Simulation summary

Q: What does harmonic transition-state theory on r2SCAN+rVV10//rev-vdW-DF2 give for cyclo[CH(O)CH2CHCHCHCH]* + * → cyclo[CCHCH2CH(O)CHCH]* + H* over Ru(10-15) (remark: the same calculation in rev-vdW-DF2 missed its lab check on barriers)?
A: The base-10 logarithm of the forward reaction rate constant in s⁻¹ at 200 °C is 5.7, the base-10 logarithm of the forward reaction rate constant in s⁻¹ at 300 °C is 7.1, the base-10 logarithm of the forward reaction rate constant in s⁻¹ at 400 °C is 8.0 and the 300 °C reverse rate constant per site at unit coverages, log10(k/s⁻¹) is 5.6.

Task: estimate the harmonic transition-state theory on r2SCAN+rVV10//rev-vdW-DF2 result for the H-transfer step from adsorbed CH3CH2C to the Mo(110) surface, CH3CH2C* → CH3CHC* + H* (remark: the same calculation in rev-vdW-DF2 missed its lab check on barriers).
Answer: base-10 logarithm of the forward reaction rate constant in s⁻¹ at 200 °C 9.3, base-10 logarithm of the forward reaction rate constant in s⁻¹ at 300 °C 9.9, base-10 logarithm of the forward reaction rate constant in s⁻¹ at 400 °C 10.3 and 300 °C reverse rate constant per site at unit coverages, log10(k/s⁻¹) 7.2

Task: estimate the harmonic transition-state theory on rev-vdW-DF2 result for bond cleavage in H2O* yielding OH* and H* on the Mo/N-terminated (001) facet of β-phase Mo2N (remark: this method missed its lab check on barriers).
Answer: base-10 logarithm of the forward reaction rate constant in s⁻¹ at 200 °C 8.8, base-10 logarithm of the forward reaction rate constant in s⁻¹ at 300 °C 9.4, base-10 logarithm of the forward reaction rate constant in s⁻¹ at 400 °C 9.9, 300 °C reverse rate constant per site at unit coverages, log10(k/s⁻¹) 3.1 and log10 of the reactive sticking coefficient at 300 °C -0.1

Q: What does harmonic transition-state theory on r2SCAN+rVV10//rev-vdW-DF2 give for the reaction Ti(CH3)CpCl2* + H* → TiCpCl2* + CH4* on Al-terminated Al3Ti(110) (remark: the same calculation in rev-vdW-DF2 missed its lab check on barriers; the barrier may be far too high, as the path may not begin at the reactant's lowest pose)?
A: The common logarithm of the rate constant of the forward reaction in s⁻¹ per site, at 200 °C and unit coverages is 1.7, the common logarithm of the rate constant of the forward reaction in s⁻¹ per site, at 300 °C and unit coverages is 3.8 and the common logarithm of the rate constant of the forward reaction in s⁻¹ per site, at 400 °C and unit coverages is 5.2.

Q: What does harmonic transition-state theory on rev-vdW-DF2 give for the reaction NH2* + O* → NH* + OH* on Si-terminated tetragonal MoSi2(112) (remark: this method missed its lab check on barriers; a much lower path may exist)?
A: The common logarithm of the rate constant of the forward reaction in s⁻¹ per site, at 200 °C and unit coverages is 1.5, the common logarithm of the rate constant of the forward reaction in s⁻¹ per site, at 300 °C and unit coverages is 3.3, the common logarithm of the rate constant of the forward reaction in s⁻¹ per site, at 400 °C and unit coverages is 4.6 and the 300 °C reverse rate constant per site at unit coverages, log10(k/s⁻¹) is 3.3.

Q: What does harmonic transition-state theory on RPBE//rev-vdW-DF2 give for the reaction SiH* → H* + Si* on Si-terminated Mo3Si(110)?
A: The base-10 logarithm of the forward reaction rate constant in s⁻¹ at 200 °C is 9.5, the base-10 logarithm of the forward reaction rate constant in s⁻¹ at 300 °C is 10.1, the base-10 logarithm of the forward reaction rate constant in s⁻¹ at 400 °C is 10.5 and the 300 °C reverse rate constant per site at unit coverages, log10(k/s⁻¹) is 11.4.

Task: estimate the harmonic transition-state theory on r2SCAN+rVV10//rev-vdW-DF2 result for the O-transfer step from adsorbed CH3C(N)NC(CH2)O to the Cu(111) surface, CH3C(N)NC(CH2)O* → CH3C(N)NCCH2* + O* (remark: the same calculation in rev-vdW-DF2 missed its lab check on barriers).
Answer: base-10 logarithm of the forward reaction rate constant in s⁻¹ at 200 °C -2.0, base-10 logarithm of the forward reaction rate constant in s⁻¹ at 300 °C 0.7, base-10 logarithm of the forward reaction rate constant in s⁻¹ at 400 °C 2.6 and 300 °C reverse rate constant per site at unit coverages, log10(k/s⁻¹) 8.6

Task: estimate the harmonic transition-state theory on r2SCAN+rVV10//rev-vdW-DF2 result for the reaction BHCl2* → BHCl* + Cl* on Co(0001) (remark: the same calculation in rev-vdW-DF2 missed its lab check on barriers).
Answer: base-10 logarithm of the forward reaction rate constant in s⁻¹ at 200 °C 11.9, base-10 logarithm of the forward reaction rate constant in s⁻¹ at 300 °C 12.1, base-10 logarithm of the forward reaction rate constant in s⁻¹ at 400 °C 12.2, 300 °C reverse rate constant per site at unit coverages, log10(k/s⁻¹) 7.0 and log10 of the reactive sticking coefficient at 300 °C 0.0